{"formula": "SrCaNi₂Sn₂Ge₄", "sg": "Aem2", "case": "(2,2) superlattice", "xc": "r²SCAN", "theoretical Eg [eV]": 0.0}
{"formula": "VCrSnC", "sg": "P3̄m1", "xc": "r²SCAN", "remark": "doubtful", "ΔEf [eV per atom]": -0.2}